First-principles data

interstitial H in amorphous In-Ga oxide (In:Ga = 3:1), charge +1, as a hydroxyl whose O is bonded to In at 2.19 Å, In at 2.24 Å, In at 2.48 Å, with the next O 2.14 Å from H
functional: r2SCAN
remark: a learned potential made the glass; this method's wavenumbers just missed their lab check
harmonic O–H stretch wavenumber: 3504 cm-1
length of the O–H bond: 0.979 Å
Bader charge of H: 0.59 e

interstitial Cu atom in hydrogenated amorphous silicon containing 10 at.% hydrogen, charge 0, mean over cells' lowest sites
functional: r²SCAN+rVV10 on r²SCAN geometries
remark: not checked against measurements; a learned potential made the glass; charge or spin leaves the guest in some cells; the glass settled further in some cells
solution energy with bulk copper as the reference state: 0.13 eV
solution energy referenced to the isolated Cu atom: -4.00 eV

oxygen vacancy with incorporated nitrogen near the interface between amorphous Al<sub>2</sub>O<sub>3</sub> and the amorphous InGa<sub>3</sub>Zn<sub>2</sub>O<sub>8</sub> beneath it, 2.6 Å into the amorphous InGa3Zn2O8 from interface 1
functional: HISS
remark: one site in one model; includes a wider rearrangement of the stack; a lower structure may be missing; not checked against measurements
reaction energy of passivation with N<sub>2</sub> as the atomic reservoir, E<sub>F</sub> at midgap of amorphous InGa<sub>3</sub>Zn<sub>2</sub>O<sub>8</sub> (negative if exothermic): 1.87 eV
ΔE of the reaction defect + NH<sub>3</sub> → passivated defect + 3/2 H<sub>2</sub> at E<sub>F</sub> = midgap of amorphous InGa<sub>3</sub>Zn<sub>2</sub>O<sub>8</sub> (ΔE < 0 exothermic): 3.09 eV

N at the Σ5 (310)[001] symmetric tilt grain boundary in fcc Rh, one solute atom per 0.91 nm²
functional: r2SCAN
remark: not checked against measurements
FS segregation energy with the solute in its most stable site on either fracture surface, interstitial site in bulk Rh as zero (negative = bound): -2.47 eV

gas-phase dissociative electron attachment e⁻ + Ta(OMe)3 → Ta(OMe)2 + OCH3⁻
functional: ωB97M-V//ωB97X-D3(BJ)
remark: not checked against measurements; a ground state's spin is unsure
thermodynamic threshold energy at 0 K: 3.23 eV

the second intermediate in the aqueous cleavage of the Si-F bond of Si(OH)3-F by water (helped by NH4⁺), 3 further explicit waters, etchant at 1 mol/L, associative path; at this point: adduct
functional: ωB97M-V/SMD//B3LYP-D4
bond order (Wiberg) of the Si–F linkage to the departing fragment: 0.49
intrinsic atomic orbital (IAO) charge on the Si center: 1.92 e
IAO partial charge of the leaving fluorine atom: -0.66 e

GaAs (gallium(III) arsenide), substitutional Cu on the Ga site (Cu<sub>Ga</sub>), in its lowest form at each charge
functional: HSE06
formation energy relative to the unstrained crystal at -1.5% hydrostatic volume strain, charge -1, Fermi energy at the valence band edge: -32 meV
formation energy relative to the unstrained crystal at +1.5% hydrostatic volume strain, charge -1, Fermi energy at the valence band edge: 29 meV
change in defect formation energy at -2% biaxial strain in the (001) plane, most favorable orientation, charge state -1, Fermi level at the VBM: -206 meV
change in defect formation energy at +2% biaxial strain in the (001) plane, most favorable orientation, charge state -1, Fermi level at the VBM: -211 meV
strain-induced shift in formation energy for the lowest-energy defect orientation, uniaxial stress along [110], -1% strain, q = -1, E<sub>F</sub> = E<sub>VBM</sub>: -119 meV
strain-induced shift in formation energy for the lowest-energy defect orientation, uniaxial stress along [110], +1% strain, q = -1, E<sub>F</sub> = E<sub>VBM</sub>: -52 meV

polar HfO<sub>2</sub> (Pca2_1, No. 29) with 12.5% overall cation-site Y occupancy built up by successively filling adjacent cation layers parallel to the bc plane and 3.12% of the O positions left empty to compensate, stress-free, Hf28Y4O62 cell, uniform polarization reversal with the polar and spacer layers swapping roles
functional: r²SCAN+rVV10
remark: not checked against measurements
transition-state energy for polarization switching, relative to the initial polar state: 65.0 meV per formula unit
ΔE(reversed − initial), same dopant site occupancy: 39.0 meV per formula unit
switched charge density along c divided by two (P<sub>s</sub>): 44.6 μC/cm²

CH<sub>3</sub>OH(ads) → CH<sub>3</sub>O(ads) + H(ads) on Si-terminated NbSi<sub>2</sub>(10-12)
functional: harmonic transition-state theory on optB88-vdW//rev-vdW-DF2
remark: the same calculation in rev-vdW-DF2 missed its lab check on barriers
log₁₀ of the forward rate constant k<sub>f</sub> (s⁻¹) at 200 °C: 9.6
log₁₀ of the forward rate constant k<sub>f</sub> (s⁻¹) at 300 °C: 10.1
log₁₀ of the forward rate constant k<sub>f</sub> (s⁻¹) at 400 °C: 10.5
log10 of the reverse reaction rate per site in s⁻¹ at unit coverages and 300 °C: -1.7
log10 of the probability of reaction per surface impingement from the gas at 300 °C: -1.1

reactant complex of the gas-phase abstraction CuCl + SiH3 → Cu + SiH3Cl, doublet
functional: PBE0-D3(BJ)//ωB97X-D3(BJ)
remark: not checked against measurements
ΔH(298 K) relative to separated reactants: -123.3 kJ mol⁻¹

aqueous reaction of H<sub>3</sub>PO<sub>4</sub> with Si(NHSiH<sub>3</sub>)<sub>2</sub>(NH<sub>2</sub>)–NHSiH<sub>3</sub> (a molecular model of silicon nitride) to cleave the Si–N linkage, 3 further explicit waters, etchant at 1 mol/L, associative path
functional: ωB97M-V/C-PCM//B3LYP-D4
remark: this method missed its lab check; the change with temperature is unreliable; ωB97M-V's Si-N barriers are far below those from measured etch rates
log10 of the per-bond transition state theory rate in s⁻¹ at 80 °C in 1 M etchant: 6.5
log10 of the per-bond transition state theory rate in s⁻¹ at 160 °C in 1 M etchant: 5.5

SrF<sub>2</sub>(111), reaction Sr(OCH3)* + F* → Sr vacancy + SrF(OCH3)(g) at a top Sr atom (originally bonded to 7 F), 1.29 nm² cell
functional: r²SCAN+rVV10
remark: not checked against measurements
etch product desorption energy: 6.61 eV

gas-phase reaction GeMe2F2 → GeMeF2 + Me
functional: r²SCAN-D4//PBE0-D3(BJ)
bond dissociation enthalpy at 298 K: 317.1 kJ mol⁻¹

NF<sub>3</sub> on amorphous InGaZnO<sub>4</sub> with 6.9 OH/nm², coverage 0.86 per nm², intact
functional: r²SCAN+rVV10
remark: one small patch, and a learned potential made the glass; the surface is metastable, as it has a lower form; at best metastable, as a reacted form is lower in r2SCAN+rVV10
Q<sub>Bader</sub>(adsorbate), net: -0.02 e
adsorption-induced change in vacuum level, ΔE<sub>vac</sub>: -0.04 eV

wurtzite AlN with Sc on 4.17% of the cation sites, stress-free, one quasi-random Al46Sc2N48 cell, single domain
functional: r²SCAN+rVV10
piezoelectric coefficient d<sub>33</sub>: 6.0 pm/V
piezoelectric coefficient d<sub>31</sub>: -2.4 pm/V
piezoelectric coefficient d<sub>15</sub>: -2.6 pm/V
effective piezoelectric coefficient d33,f of a clamped film along c: 4.48 pm/V

gaseous SbH2(SMe)⁻, doublet, anion of: dihydrido(methanethiolato)antimony
functional: ωB97X-D3(BJ)
E<sub>ZPE</sub>: 1.376 eV
lowest vibrational frequency in the harmonic approximation: 110 cm-1
largest harmonic wavenumber: 3090 cm-1